With HSEsol, we obtain for HfZr2Au2NiAl3 (Amm2) a calculated band gap of 0.00 eV. Calculations on a neutral Te-on-Ta antisite (next to 6 Se) in Ta2W2Se7Te (Pm) (24-atom cell, from the pure elements) with optB88-vdW (remark: doubtful: it includes the strain energy of another functional's geometry) yield a defect formation energy of 5.53 eV. With PBEsol, we obtain for V2Co3 (P21/m) a lattice constant a of 4.292 Å, a lattice constant b of 4.045 Å, a lattice constant c of 6.720 Å, a density of 8.368 g/cm³, a mean distance to the nearest neighbour of 2.361 Å and a mean distance from Co to its 12 nearest neighbours of 2.495 Å. Calculations on Cu2Co2TiSnSe8 (C2/m) with HSE06 yield an energy of formation of -0.56 eV/atom. With MACE-MPA-0 (machine-learned potential), we obtain for Sr3CaY2O6 (Cm) a volume of 16.2 Å³/atom. Calculations on the (100) surface of Zr2Pt2Ga (C2/c) (13.3 Å film) with HSEsol (remark: doubtful: it includes the strain energy of another functional's geometry) yield a surface energy of 2.18 J/m2. Calculations on a neutral Hf vacancy in HfNbRh6 (P4/mmm) (calculated in a cell of 32 atoms) with PBEsol yield a density of states within about 0.4 eV of the Fermi level of 0.893 states/eV per atom. With HSE06, we obtain for a Sn-for-Cd substitution (6-fold site) in Au3Cd5 (C2/c) (1 in every 20 substituted) (remark: doubtful) a substitution energy of 0.75 eV. With r2SCAN+SOC, we obtain for As substituting for Ge (9-fold site) in LaNi6Ge4 (P-6m2) (1 in 12) a density of states within about 0.4 eV of the Fermi level of 0.578 states/eV per atom. With LDA, we obtain for BiSb5SeTe8 (Cm) (remark: doubtful: it includes the strain energy of another functional's geometry) an energy of formation of -0.13 eV/atom. Calculations on a Bi-for-S substitution (next to 3 Cr and 1 Ni) in Cr4NiGaS8 (I-4m2) (1 in every 16 substituted) with SCAN+rVV10 (remark: doubtful) yield a density of states within about 0.4 eV of the Fermi level of 0.251 states/eV per atom, a spin polarisation near the Fermi level of 28.32 %, a net spin moment of the cell of 21.18 μB and a largest spin moment on one atom of 2.931 μB. Calculations on Y4Mn3Re3Ni2Si8 (I-42m) with vdW-DF2 yield a density of states within about 0.4 eV of the Fermi level of 0.724 states/eV per atom, a spin polarisation near the Fermi level of -4.59 % and a largest spin moment on one atom of 2.264 μB. With r2SCAN+rVV10, we obtain for the (100) surface of ZrIrAs (Imm2) (6.2 Å film) a calculated band gap of 0.00 eV. With PET-OMAD-S (machine-learned potential), we obtain for a neutral V-on-Si antisite (next to 2 Hf, 2 Si, 2 Ti and 2 V) in HfTi2VSi8 (P1) (36-atom cell, from the pure elements) a defect formation energy of 1.03 eV. With HSE06, we obtain for ZrTaN3 (Pnma) an energy of formation of -1.34 eV/atom. Calculations on a neutral Sn vacancy (next to 1 Si and 3 Sn) in Sn3Si5 (P3m1) (32-atom simulation cell, Sn-rich chemical potentials) with LDA (remark: doubtful: it includes the strain energy of another functional's geometry) yield a defect formation energy of 0.96 eV. Calculations on Sr2CaMg3 (110) (P4/mmm) (film thickness 5.7 Å) with HSEsol yield a calculated band gap of 0.00 eV. Calculations on a neutral Mn vacancy in Cu4MnSe4 (I-42m) (calculated in a cell of 36 atoms) with HSE06 yield a net spin moment of the cell of 7.254 μB and a largest spin moment on one atom of 4.151 μB. With HSE06, we obtain for Pd6CuAl2 (001) (Fmmm) (film thickness 6.1 Å) a density of states within about 0.2 eV of the Fermi level of 0.310 states/eV per atom. Calculations on YNi6Ge6 (10-11) (P6/mmm) (film thickness 3.8 Å) with r2SCAN yield a calculated band gap of 0.00 eV. Calculations on InSn5Ge6Si4 (P1) (closely spaced impurity pair) with LDA (remark: doubtful: it includes the strain energy of another functional's geometry) yield an interaction energy of the pair (negative for attraction) of 0.178 eV. Calculations on MgCdHgTe3 (010) (Cm) (film thickness 4.6 Å) with HSE06 yield a calculated band gap of 2.72 eV. With OFR2, we obtain for VAu2 (Cmcm) a density of states within about 0.4 eV of the Fermi level of 0.799 states/eV per atom, a spin polarisation near the Fermi level of 63.83 % and a largest spin moment on one atom of 1.734 μB. With HSE06, we obtain for trigonal lithium hexafluorozirconate (10-11) (film thickness 9.5 Å) a calculated smallest direct gap of 8.566 eV. Calculations on a Hf-for-In substitution (site 1 of 4) in In2GaAs2Sb (Pm) (Hf doping level: 25%) with r2SCAN yield a lattice constant a of 7.538 Å, a lattice constant b of 4.296 Å, a lattice constant c of 10.63 Å, a mean distance from the doped site to its 4 nearest neighbours of 2.643 Å and a change in volume per atom of 0.283 %. Calculations on a neutral Al vacancy in AuAl (P4/nmm) (calculated in a cell of 32 atoms) with r2SCAN yield a mean outward shift of the defect site's first shell of neighbours of -0.052 Å and a largest shift of a host atom of 0.146 Å. Calculations on Nb3AsP2 (Fdd2) with BEEF-vdW (remark: doubtful: it includes the strain energy of another functional's geometry) yield an energy of formation of -0.86 eV/atom. With PBEsol, we obtain for a Se-for-Te substitution (8-fold site) in Ni6GeTe2 (I4mm) (1 in every 8 substituted) a density of states within about 0.4 eV of the Fermi level of 0.671 states/eV per atom. Calculations on a vanadium-for-Ti substitution (site 1 of 2) in h-barium titanate (1 in every 6 substituted) with MVS (remark: doubtful: the cell's symmetry or starting geometry may have kept it from a lower structure) yield a calculated widest gap near the Fermi level of 1.306 eV and a calculated gap between filled and empty levels of 0.000 eV. When undoped BaTiO3 (P4mm) is measured, the band gap is 3.25 eV. With PET-OMat-S (machine-learned potential), we obtain for TaCu5 (P4/mmm) an energy of formation of 0.06 eV/atom. Calculations on a Sb-for-Ni substitution in A15 V3Ni (1 in every 8 substituted) with HSE12s yield a density of states within about 0.4 eV of the Fermi level of 0.698 states/eV per atom. Calculations on La6In2Al (P-62m) with PBEsol yield a density of states within about 0.2 eV of the Fermi level of 1.331 states/eV per atom, a shear modulus (Hill average) of 11.12 GPa, a Young's modulus (Hill average) of 30.75 GPa, an elastic constant C11 of 56.86 GPa, an elastic constant C12 of 43.90 GPa and an elastic constant C13 of 36.00 GPa.